DFT results

crystal  space group  method  main component Vzz of the EFG tensor at C [×10²¹ V/m²]  asymmetry parameter of the electric field gradient at C
Nb3Mn3C  I41md  r2SCAN meta-GGA  0.22  0.31